Crystal & Case & Functional & Remark & Reaction energy (each species adsorbed separately) [eV] \\
\hline
reaction Al(N(CH3)2)(iPr-amd)* → Al(N(CH3)2)* + iPr-amd* on Al/Cu-terminated η2-CuAl(001) (axes b < c < a) & iPr-amd: N,N'-diisopropylacetamidinate & rev-vdW-DF2 & this method puts whole depositions too far uphill & -0.23 \\